DFT results

Task: estimate the DFT (PBEsol) result for ordered In₀.₇₅Ga₀.₂₅Te₀.₂₅S₀.₇₅ (Pm, No. 6).
Answer: volume 24.4 A^3/atom